First-principles data

Compound	System	Method	Remark	Result
Mo substituting for Si at the coincidence interface of Si-terminated CoSi2(111) with N-terminated WC-type TaN(0001)	substituting for Si 0.4 Å from the interface plane, one solute atom per 0.86 nm², matched at 7:12 surface cells, rotated by 10.9°, TaN strained by -2.2% and -2.2%	r2SCAN	not checked against measurements; an idealized interface, with no sites tried inside the TaN; a lower structure may exist; the clean interface may be only metastable; the solute relaxes over 1 Å off that site	segregation energy from a substitutional site in bulk CoSi2 (negative if bound) -0.49 eV
wurtzite gallium nitride	pair made of a Mg atom occupying a Ga lattice site and a Ca atom occupying a Ga lattice site (Mg_{Ga}–Ca_{Ga}), most stable configuration of each charge state	HSE06	not checked against measurements	change in formation energy at a hydrostatic volume change of -1.5% (charge 0) 268 meV; change in formation energy at a hydrostatic volume change of +1.5% (charge 0) -267 meV; change in formation energy at -2% biaxial strain in the (001) plane (charge 0) 628 meV; change in formation energy at +2% biaxial strain in the (001) plane (charge 0) -705 meV; change in formation energy at -1% strain under uniaxial stress along [100] in the most favourable orientation (charge 0) 103 meV; change in formation energy at +1% strain under uniaxial stress along [100] in the most favourable orientation (charge 0) -124 meV